{"formula": "Br1 Na6 O5 V1", "sg": "F-43m", "xc": "r²SCAN", "nearest neighbours (V–O) [Å]": 1.72, "nearest neighbours (Na–O) [Å]": 2.25, "nearest neighbours (Na–Br) [Å]": 3.38}